Computed values

With r²SCAN+rVV10, we obtain for SnHgCl2 in R-3m an E_form of -0.74 eV per atom. With r2SCAN, we obtain for SrYbCN2Br2 in Cm an E_form of -1.56 eV per atom. Calculations on RhPdMnSe4 in Cm with r2SCAN yield an E_form of -0.52 eV per atom. With r²SCAN+U, we obtain for NiCeNa2F8 in P-1 an E_form of -3.19 eV per atom.